[r2SCAN] trigonal In₂TeO₆ (P321), 600 K: lattice thermal conductivity (a) = 4.0 W/(m K), lattice thermal conductivity (b) = 4.0 W/(m K), lattice thermal conductivity (c) = 4.3 W/(m K)
[r2SCAN+rVV10] triclinic ScPSe₂S₂ (P1̄), 600 K: lattice thermal conductivity (a) = 1.7 W/(m K), lattice thermal conductivity (b) = 1.3 W/(m K), lattice thermal conductivity (c) = 0.46 W/(m K)